Calculated properties

At the hybrid DFT (HSE06) level, Zn2VO(PO4)2 (I4cm) shows a calculated E$_g$^dir of 4.75 eV. At the hybrid DFT (HSE06) level, TlAgPu2Br8 (P2/m) shows a calculated E$_g$^dir of 2.86 eV.